| Compound | System | Theory | Lattice thermal conductivity κL in the a direction [W/m·K] | b-axis lattice thermal conductivity [W/m·K] | Lattice thermal conductivity along [001] [W/m·K] |
|---|---|---|---|---|---|
| calcite-type NiCO3 | T/K = 300 | r2SCAN+U | 14 | 14 | 14 |